monoclinic BiScO3 by r2SCAN+rVV10 -> calculated VBM–CBM gap 3.1 eV
BiWSbO6 in C2, monoclinic, without spin polarization by r2SCAN -> calculated VBM–CBM gap 2.3 eV
CaSnGeO5 in C2/c, monoclinic by an optimally tuned hybrid with spin-orbit coupling -> calculated VBM–CBM gap 5.6 eV
Ca2Al3O6F in P-1, triclinic by HSE06 -> calculated VBM–CBM gap 6.3 eV